Simulation summary

PBEsol predicts that Hf-substituted perovskite BaZrO3 (2 Hf on Zr sites per 8 formula units) (one quasi-random cell, stress-free, space group Cmcm) (remark: not checked against measurements; its symmetry isn't settled) has a lowest Γ-point optical phonon frequency (40-atom cell, no LO-TO splitting) of 23 cm⁻¹ and a highest zone-centre optical phonon frequency in the 40-atom cell without LO-TO splitting of 797 cm⁻¹.
PBEsol predicts that Zr-site co-substituted BaZrO3 perovskite (1 In + 1 Nb, 8-f.u. cell) (minimum-energy configuration among those examined, no residual stress, sp. gr. P-1) (remark: not checked against measurements; its symmetry isn't settled) has a lowest Γ-point optical phonon frequency (40-atom cell, no LO-TO splitting) of 13 cm⁻¹ and a highest zone-centre optical phonon frequency in the 40-atom cell without LO-TO splitting of 789 cm⁻¹.
PBEsol predicts that perovskite BaZrO3 with 1 Bi for Ba and 1 Li for Ba in 8 formula units (lowest arrangement found, stress-free, space group P4mm) (remark: not checked against measurements) has a lowest Γ-point optical phonon frequency (40-atom cell, no LO-TO splitting) of 38 cm⁻¹ and a highest zone-centre optical phonon frequency in the 40-atom cell without LO-TO splitting of 790 cm⁻¹.
PBEsol predicts that Sr-site co-substituted SrZrO3 perovskite (1 La + 1 Na, 8-f.u. cell) (lowest in energy of the configurations tested, no applied stress, space group Pm) (remark: not checked against measurements) has a lowest Γ-point optical phonon frequency (40-atom cell, no LO-TO splitting) of 66 cm⁻¹ and a highest zone-centre optical phonon frequency in the 40-atom cell without LO-TO splitting of 775 cm⁻¹.